We ran HSE06+SOC on Ba3Mg2Cu2P4 in P-3m1 and found that its 600 K thermoelectric power (TEP) without doping is 207 μV K⁻¹ and its 900 K thermoelectric power (TEP) without doping is 134 μV K⁻¹.

When orthorhombic FeMg₂O₄ in Cmmm (T = 300 K) is calculated with r2SCAN+U, the frequency ω at which the normalized cumulative κ_L of 100 nm grains reaches 50% is 195 cm^-1 and the frequency ω at which the normalized cumulative κ_L of 100 nm grains reaches 90% is 409 cm^-1.